First-principles data

transition-state theory on optB88-vdW//r2SCAN+rVV10 (no better than guessing on published processes) gives the initial uptake of bis(ethylcyclopentadienyl)ruthenium after the inhibitor (tert-butyl)(dimethylamino)dimethylsilane (100 Pa; a full layer wherever it stays) on bare Cu(111) vs. methylated a-SiO2 as a SiOCH model (2.8 nm⁻² Si-CH3, 1.4 nm⁻² OH) (precursor supplied at 10 Pa) (remark: r2SCAN+rVV10 missed its lab check on sticking probabilities; first steps on ideal surfaces, not a film's selectivity; one patch of a glass that a learned potential made; the limits are for a further step that takes 1 s or no time; the slab may have a lower form; this approach missed its lab check on selectivity; uptake on Cu(111) may be too high; uptake on SiOCH may be too high) a minimum log10 ratio of the uptake rate on Cu(111) to that on SiOCH at 150 °C of 19.5, a minimum log10 ratio of the uptake rate on Cu(111) to that on SiOCH at 250 °C of 14.8, a minimum log10 ratio of the uptake rate on Cu(111) to that on SiOCH at 350 °C of 11.8, an upper limit of the log10 uptake-rate ratio Cu(111)/SiOCH at 150 °C of 24.5, an upper limit of the log10 uptake-rate ratio Cu(111)/SiOCH at 250 °C of 18.1 and an upper limit of the log10 uptake-rate ratio Cu(111)/SiOCH at 350 °C of 14.6.